Calculated properties

Compound & Symmetry & Case & Functional & Remark & Substitution energy [eV] \\
\hline
alpha-GaN & - & Al on the Ga site (AlGa), site fraction 1/18 & PBE & doubtful: it includes the strain energy of another functional's geometry & -1.88 \\
FeSi-type ReSi & - & Ru on the Re site (RuRe), site fraction 1/16 & PET-OMat-S (machine-learned potential) & - & -0.62 \\
PbCdTe$_2$ & R$\bar{3}$m & Sb on the Te site (SbTe), site fraction 1/14 & PET-OMat-S (machine-learned potential) & - & 1.12 \\
Li$_2$RhPtGa$_4$ & R$\bar{3}$m & In on the Ga site (InGa) (14-fold site), biaxially strained by +2% in the (0001) plane ({111} in cubic notation), substituted fraction 1/16 & r2SCAN & - & 0.15 \\
BaCu$_2$Se$_2$ & I4/mmm & Cl on the Se site (ClSe), site fraction 1/10 & MACE-MPA-0 (machine-learned potential) & - & -0.38 \\
In$_2$AlP$_2$As & P3m1 & Zn on the Al site (ZnAl), biaxially strained by +1.5% in the ordered crystal's own (0001) plane, 1 out of 4 & PBE & - & 1.23 \\
ordered MoS$_{0.25}$Se$_{0.75}$Te & P3m1 & As on the Te site (AsTe) (site 4 of 4), site fraction 1/12 & MACE-MPA-0 (machine-learned potential) & doubtful: it includes the strain energy of another functional's geometry & 0.47 \\
ordered W$_{0.5}$Mo$_{0.5}$SeTe & P3m1 & As on the Se site (AsSe) (next to 3 Mo), site fraction 1/8 & PET-OMat-S (machine-learned potential) & doubtful: it includes the strain energy of another functional's geometry & 1.17 \\
Ga4Sb3P & P-43m & Pb substituting for Ga, 1 in 16 & PBEsol & - & 1.31 \\
TiMoS$_2$Te$_2$ & P3m1 & In on the Ti site (InTi), site fraction 1/4 & r2SCAN & doubtful: it includes the strain energy of another functional's geometry & 3.15 \\
ordered SnS$_{0.75}$Se$_{1.25}$ & Pm & P on the S site (PS) (site 1 of 3), site fraction 1/6 & r2SCAN+D3(BJ) & doubtful & 2.13 \\
4H-SiC & - & Sb on the Si site (SbSi) (site 2 of 2), site fraction 1/16 & PBE+rVV10L & doubtful: it includes the strain energy of another functional's geometry & 4.78 \\
HgZn2S2Se & P3m1 & P substituting for Se (next to 4 Hg), 1 in 6 & PBE & - & 0.80 \\
ordered Cd$_{0.25}$Zn$_{0.75}$O & P3m1 & P on the O site (PO) (site 2 of 4), site fraction 1/16 & SevenNet-0 (machine-learned potential) & - & 3.76 \\
ordered Si$_{0.5}$Sn$_{0.5}$ & P3m1 & As on the Sn site (AsSn) (next to 3 Si and 1 Sn), site fraction 1/12 & MACE-MPA-0 (machine-learned potential) & - & -0.08 \\
LaRu$_2$P$_2$ & I4/mmm & Sb on the P site (SbP), site fraction 1/10 & MACE-MPA-0 (machine-learned potential) & - & 1.33 \\
WO3 & Im-3 & Ta substituting for W, 1 in 8 & PBE & doubtful & -0.82 \\
Al$_2$Se$_3$ & R3 & Sb on the Se site (SbSe) (site 2 of 4), site fraction 1/24 & r2SCAN & - & 2.01 \\
TaIrO$_4$ & Pmn2$_1$ & Ti on the Ta site (TiTa), site fraction 1/4 & vdW-DF-cx & - & -1.61 \\
GeSi2N4 & Imma & C substituting for N (next to 1 Ge and 3 Si), 1 in 16 & PBEsol & - & 3.84 \\
ordered W$_{0.5}$Mo$_{0.5}$OS & P$\bar{6}$m2 & N on the S site (NS), site fraction 1/8 & PBE+D3(BJ) & - & 1.48 \\
CdHgSTe & R3m & Cu substituting for Cd, 1 in 7 & LDA & - & 0.93 \\
Ta$_2$NbGe$_6$ & C222 & vanadium on the Ta site, site fraction 1/8 & PBE & - & 0.26 \\
graphite (C) & P63/mmc & P substituting for C (site 1 of 2), 1 in 36 & LDA & doubtful: it includes the strain energy of another functional's geometry & 3.33 \\
Cd$_3$S$_2$Se & Cm & As on the Se site (AsSe) (site 1 of 2), site fraction 1/6 & PET-MAD-S 1.6 (machine-learned potential) & - & 2.03 \\
4H-ZnS & P63mc & Ga substituting for Zn (site 2 of 2), under +1.6% of biaxial strain in the (0001) plane, 1 in 16 & PBEsol & - & 1.50 \\
ordered W$_{0.5}$Mo$_{0.5}$Te$_2$ & P$\bar{3}$m1 & Sb on the Te site (SbTe) (site 3 of 4), site fraction 1/24 & PBE & doubtful: it includes the strain energy of another functional's geometry & 1.22 \\
ordered Ge$_{0.75}$Si$_{0.25}$O$_2$ & Cmmm & Ag on the Si site (AgSi), site fraction 1/4 & PET-OMat-S (machine-learned potential) & - & 9.80 \\
α-GeS & - & I on the S site (IS), site fraction 1/16 & LDA & doubtful: it includes the strain energy of another functional's geometry & 0.94 \\
BaFe$_2$Al$_9$ & P6/mmm & Ni on the Fe site (NiFe), site fraction 1/4 & LAK & doubtful: it includes the strain energy of another functional's geometry & -1.82 \\
cubic perovskite RbZnF$_3$ & Pm$\bar{3}$m & Al on the Zn site (AlZn), site fraction 1/8 & PET-OMat-S (machine-learned potential) & - & -3.06 \\
AlCu & P-6m2 & Co substituting for Cu, 1 in 18 & PET-OMat-S (machine-learned potential) & - & -0.56 \\